BiTeS (C2/m), +3.6% uniaxial strain along [010], other dimensions held by GGA-PBEsol (remark: doubtful) -> energy difference ΔE with respect to the unstrained lattice 6.100 meV atom⁻¹